Calculated properties

gas-phase reaction IrF2 → IrF + F | a collision-limit estimate on ωB97M-V//PBE0-D3(BJ) (remark: not checked against measurements; unsure, as CCSD(T) disagrees; spin-orbit coupling is treated only roughly) | log10 of an upper bound on the high-pressure rate constant in s⁻¹ (200 °C): -37.6 | log10 of an upper bound on the high-pressure rate constant in s⁻¹ (300 °C): -28.1 | log10 of an upper bound on the high-pressure rate constant in s⁻¹ (400 °C): -21.5
gas-phase reaction SnCl3(NEt2) → SnCl2(NEt2) + Cl | a collision-limit estimate on ωB97M(2)//PBE0-D3(BJ) (remark: not checked against measurements) | log10 of an upper bound on the high-pressure rate constant in s⁻¹ (200 °C): -19.4 | log10 of an upper bound on the high-pressure rate constant in s⁻¹ (300 °C): -13.0 | log10 of an upper bound on the high-pressure rate constant in s⁻¹ (400 °C): -8.4
the gas-phase reaction Sb(OiPr)3 → Sb(OiPr)2 + OiPr | a collision-limit estimate on ωB97M(2)//PBE0-D3(BJ) (remark: not checked against measurements) | log10 of an upper bound on the high-pressure rate constant in s⁻¹ (200 °C): -16.7 | log10 of an upper bound on the high-pressure rate constant in s⁻¹ (300 °C): -10.2 | log10 of an upper bound on the high-pressure rate constant in s⁻¹ (400 °C): -5.7
gas-phase reaction TiCl → Ti + Cl | a collision-limit estimate on ωB97M(2)//PBE0-D3(BJ) (remark: not checked against measurements; a ground state's spin is unsure) | log10 of an upper bound on the high-pressure rate constant in s⁻¹ (200 °C): -31.1 | log10 of an upper bound on the high-pressure rate constant in s⁻¹ (300 °C): -23.1 | log10 of an upper bound on the high-pressure rate constant in s⁻¹ (400 °C): -17.5
gas-phase reaction Nb(NtBu)Cl3 → Nb(NtBu)Cl2 + Cl | a collision-limit estimate on ωB97M(2)//PBE0-D3(BJ) (remark: not checked against measurements) | log10 of an upper bound on the high-pressure rate constant in s⁻¹ (200 °C): -30.8 | log10 of an upper bound on the high-pressure rate constant in s⁻¹ (300 °C): -22.2 | log10 of an upper bound on the high-pressure rate constant in s⁻¹ (400 °C): -16.2
gas-phase reaction Rh(allyl)(CO)3 → Rh(allyl)(CO)2 + CO | a collision-limit estimate on CCSD(T)//PBE0-D3(BJ) (remark: not checked against measurements; at the collision or kT/h limit) | log10 of an upper bound on the high-pressure rate constant in s⁻¹ (200 °C): 13.0 | log10 of an upper bound on the high-pressure rate constant in s⁻¹ (300 °C): 13.1 | log10 of an upper bound on the high-pressure rate constant in s⁻¹ (400 °C): 13.1
the gas-phase reaction AsMe2(SMe) → AsMe2 + SMe | a collision-limit estimate on CCSD(T)//PBE0-D3(BJ) (remark: not checked against measurements) | log10 of an upper bound on the high-pressure rate constant in s⁻¹ (200 °C): -9.8 | log10 of an upper bound on the high-pressure rate constant in s⁻¹ (300 °C): -5.0 | log10 of an upper bound on the high-pressure rate constant in s⁻¹ (400 °C): -1.6
gas-phase reaction MoCl5(PMe3) → MoCl5 + PMe3 | a collision-limit estimate on r2SCAN-D4//PBE0-D3(BJ) (remark: not checked against measurements) | log10 of an upper bound on the high-pressure rate constant in s⁻¹ (200 °C): 3.6 | log10 of an upper bound on the high-pressure rate constant in s⁻¹ (300 °C): 6.1 | log10 of an upper bound on the high-pressure rate constant in s⁻¹ (400 °C): 7.9
gas-phase reaction MoCl4(OiPr) → MoCl4 + OiPr | a collision-limit estimate on r2SCAN-D4//PBE0-D3(BJ) (remark: not checked against measurements) | log10 of an upper bound on the high-pressure rate constant in s⁻¹ (200 °C): -7.7 | log10 of an upper bound on the high-pressure rate constant in s⁻¹ (300 °C): -3.0 | log10 of an upper bound on the high-pressure rate constant in s⁻¹ (400 °C): 0.2
gas-phase reaction Ti(vinyl)(NMe2)3 → Ti(NMe2)3 + vinyl | a collision-limit estimate on CCSD(T)//PBE0-D3(BJ) (remark: not checked against measurements) | log10 of an upper bound on the high-pressure rate constant in s⁻¹ (200 °C): -16.9 | log10 of an upper bound on the high-pressure rate constant in s⁻¹ (300 °C): -10.7 | log10 of an upper bound on the high-pressure rate constant in s⁻¹ (400 °C): -6.3
gas-phase reaction Si(allyl)(OMe)3 → Si(OMe)3 + allyl | a collision-limit estimate on r2SCAN-D4//PBE0-D3(BJ) (remark: not checked against measurements) | log10 of an upper bound on the high-pressure rate constant in s⁻¹ (200 °C): -13.4 | log10 of an upper bound on the high-pressure rate constant in s⁻¹ (300 °C): -7.7 | log10 of an upper bound on the high-pressure rate constant in s⁻¹ (400 °C): -3.7
gas-phase reaction [Hf(OEt)4]2 → 2 Hf(OEt)4 | a collision-limit estimate on PBE0-D3(BJ) (remark: not checked against measurements) | log10 of an upper bound on the high-pressure rate constant in s⁻¹ (200 °C): 7.6 | log10 of an upper bound on the high-pressure rate constant in s⁻¹ (300 °C): 10.5 | log10 of an upper bound on the high-pressure rate constant in s⁻¹ (400 °C): 12.4
gas-phase reaction ScCl3(NH3) → ScCl3 + NH3 | a collision-limit estimate on PBE0-D3(BJ) (remark: not checked against measurements) | log10 of an upper bound on the high-pressure rate constant in s⁻¹ (200 °C): 0.2 | log10 of an upper bound on the high-pressure rate constant in s⁻¹ (300 °C): 3.1 | log10 of an upper bound on the high-pressure rate constant in s⁻¹ (400 °C): 5.1
the gas-phase reaction MoCp(CO)2(NO) → MoCp(CO)(NO) + CO | a collision-limit estimate on r2SCAN-D4//PBE0-D3(BJ) (remark: not checked against measurements; a ground state's spin is unsure) | log10 of an upper bound on the high-pressure rate constant in s⁻¹ (200 °C): -8.0 | log10 of an upper bound on the high-pressure rate constant in s⁻¹ (300 °C): -3.5 | log10 of an upper bound on the high-pressure rate constant in s⁻¹ (400 °C): -0.2
the gas-phase reaction V(NtBu)(OiPr)3 → V(NtBu)(OiPr)2 + OiPr | a collision-limit estimate on ωB97M-V//PBE0-D3(BJ) (remark: not checked against measurements) | log10 of an upper bound on the high-pressure rate constant in s⁻¹ (200 °C): -16.3 | log10 of an upper bound on the high-pressure rate constant in s⁻¹ (300 °C): -9.8 | log10 of an upper bound on the high-pressure rate constant in s⁻¹ (400 °C): -5.2
gas-phase reaction CoCp(CO)(NMe3) → CoCp(NMe3) + CO | a collision-limit estimate on CCSD(T)//PBE0-D3(BJ) (remark: not checked against measurements; a ground state's spin is unsure) | log10 of an upper bound on the high-pressure rate constant in s⁻¹ (200 °C): 5.1 | log10 of an upper bound on the high-pressure rate constant in s⁻¹ (300 °C): 7.3 | log10 of an upper bound on the high-pressure rate constant in s⁻¹ (400 °C): 8.8